Simulation summary

formula & system & theory & remark & standard deviation of the whole ESR pattern from In, Ga and H hyperfine splittings [mT] & standard deviation of the whole ESR pattern from In, Ga and H hyperfine splittings (without the nucleus that adds most) [mT] & participation ratio of the spin (as a share of a cell of about 170 atoms) \\
\hline
low-density amorphous InGaZnO$_4$ (4.75 g/cm³) & O vacancy holding one H (charge 0; as H on metal; the missing O was bonded to 2 Ga and 1 Zn; nearest metals Zn at 1.7 Å, Ga at 1.7 Å, Ga at 2.7 Å, Ga at 3.6 Å and In at 3.8 Å) & HSE06 on r2SCAN geometries & not checked against measurements; a learned potential made the glass; it may ionize in a larger cell; this form is never the stable one in HSE06 & 97.1 & 57.0 & 0.039 \\